## ZrSi2-type hafnium digermanide
r2SCAN meta-GGA results
electronic DOS in a window of about ±0.2 eV centered on the Fermi energy: 0.264 states/eV per atom

## orthorhombic MgScTiCSn in Pmmm, #47
MACE-MPA-0 (machine-learned potential) results
remark: without LO-TO splitting
ω_max(Γ): 462 cm-1

## Cu2Si in P-62m
r2SCAN meta-GGA results
calculated Eg: 0.00 eV

## monoclinic La3YTeSe3At4 in Cm, #8
r2SCAN+D3(BJ) results
crystallographic density Dx: 6.054 g/cm³
nearest-neighbor distance averaged over all atoms: 3.090 Å
unit-cell parameter a: 22.94 Å
b-axis length: 4.871 Å
lattice constant c: 8.463 Å
β angle of the conventional unit cell: 97.13 °

## tetragonal LaZn3Si in P4mm, #99
revTPSS results
electronic DOS in a window of about ±0.2 eV centered on the Fermi energy: 0.320 states/eV per atom

## GaIn2AlN4 in Cmmm, on the lattice of ScIn2AlN4
GGA-PBEsol results
remark: without LO-TO splitting
ω_max(Γ): 615 cm-1

## defect zinc-blende Si3P4
GGA-PBEsol results
average volume per atom: 18.2 Å³ per atom

## cubic TiAuCuZn in F-43m, #216
HSE06 hybrid DFT results
bulk modulus: 142 GPa